Relaxed structures from a DFT study of the gas-phase ligand exchange Hf(CH3O)4 + Zn(C2H5)2 → Hf(C2H5)(CH3O)3 + Zn(C2H5)(CH3O)

They can include metastable forms and fragments. Learned potentials proposed many of the starting structures.

A free molecule (5 C, 14 H, 1 Hf and 3 O atoms, singlet), relaxed in ωB97X-D3(BJ):
23
pbc="F F F"
Hf 0.12 0.316 -0.05
C 0.873 -1.24 1.365
H 0.857 -0.837 2.395
H 1.937 -1.453 1.145
C 0.044 -2.532 1.285
H 0.396 -3.318 1.977
H 0.068 -2.966 0.27
H -1.017 -2.347 1.526
C -3.033 0.907 0.81
H -3.147 1.957 1.133
H -3.385 0.256 1.629
H -3.686 0.743 -0.065
O -1.703 0.624 0.498
C 0.329 -1.014 -3.086
H 0.609 -2.082 -3.067
H -0.649 -0.924 -3.592
H 1.08 -0.473 -3.689
O 0.269 -0.501 -1.791
C 2.031 3.014 0.263
H 2.531 3.223 -0.699
H 1.399 3.882 0.519
H 2.809 2.915 1.04
O 1.268 1.849 0.185

The products' complex (8 C, 22 H, 1 Hf, 4 O and 1 Zn atoms, singlet), relaxed in ωB97X-D3(BJ):
36
pbc="F F F"
Hf -1.06 0.694 -0.327
C -2.359 0.094 -3.336
H -2.937 0.978 -3.663
H -3.049 -0.769 -3.303
H -1.596 -0.114 -4.109
O -1.776 0.308 -2.092
C 1.29 -0.547 -2.165
H 0.567 -0.362 -2.974
H 2.279 -0.175 -2.48
H 1.365 -1.638 -2.007
O 0.872 0.103 -0.98
C 0.013 1.535 2.574
H -0.829 2.244 2.537
H 0.877 2.036 3.045
H -0.282 0.679 3.207
O 0.335 1.109 1.265
C -2.846 3.43 0.167
H -3.308 3.602 -0.822
H -2.211 4.303 0.405
H -3.657 3.388 0.917
O -2.105 2.251 0.181
Zn 1.873 0.059 0.731
C 3.559 -0.769 1.274
H 3.489 -1.075 2.332
H 4.358 -0.008 1.239
C 3.942 -1.974 0.401
H 4.057 -1.691 -0.659
H 3.175 -2.766 0.437
H 4.895 -2.434 0.716
C -1.851 -1.048 0.835
H -2.257 -0.69 1.799
H -2.7 -1.508 0.299
C -0.757 -2.1 1.086
H -1.126 -2.998 1.613
H -0.298 -2.452 0.146
H 0.061 -1.695 1.711

The reactants' complex (8 C, 22 H, 1 Hf, 4 O and 1 Zn atoms, singlet), relaxed in ωB97X-D3(BJ):
36
pbc="F F F"
Hf 1.083 0.488 -0.398
C 2.057 -1.543 -2.81
H 2.682 -1.111 -3.611
H 1.114 -1.903 -3.257
H 2.59 -2.412 -2.386
O 1.804 -0.59 -1.821
C -1.653 2.018 -1.497
H -1.351 2.826 -2.184
H -2.336 2.44 -0.74
H -2.204 1.255 -2.077
O -0.535 1.451 -0.877
C 3.414 2.703 0.413
H 4.303 2.566 -0.228
H 3.732 2.619 1.467
H 3.024 3.723 0.252
O 2.44 1.749 0.117
C 0.6 -1.336 2.336
H 1.587 -1.273 2.825
H 0.389 -2.396 2.111
H -0.164 -0.969 3.042
O 0.579 -0.575 1.16
Zn -1.761 -0.534 0.356
C -1.373 -1.713 -1.188
H -0.84 -1.161 -1.985
H -2.345 -1.975 -1.644
C -0.604 -3.001 -0.854
H 0.395 -2.783 -0.443
H -1.133 -3.608 -0.099
H -0.453 -3.65 -1.736
C -2.568 0.482 1.834
H -2.782 -0.207 2.673
H -3.558 0.855 1.515
C -1.711 1.655 2.334
H -0.726 1.316 2.697
H -2.187 2.208 3.164
H -1.51 2.385 1.533
